Computed values

crystal  case  functional  result
the transition state for diffusion of O into the Si-terminated PtSi(011) surface  axes b < a < c, 1.3 O atoms/nm², between its most stable site up to 2.37 Å deep and that 2.37 to 4.73 Å deep  rev-vdW-DF2  height of O above the clean surface's top atoms -4.39 Å; distance from O to the nearest Si 1.72 Å; Bader charge of O -1.58 e
subsurface interstitial O under the Pd(111) surface  the most weakly bound atom of an adsorbed layer of 5.0 O atoms/nm² (3 per cell), with the others left on the surface, most stable site up to 2.15 Å deep  rev-vdW-DF2  height of O above the clean surface's top atoms -0.30 Å; distance from O to the nearest Pd 1.90 Å; distance from O to the nearest other O of the layer 3.84 Å; Bader charge of O -0.74 e